Calculated properties

With DFT-HSE06, we obtain for tetragonal Ag$_{3}$AuIn$_{8}$ in No. 87 (remark: doubtful: it includes the strain energy of another functional's geometry) a relative energy vs. P422 ordering of 0.666 meV/atom.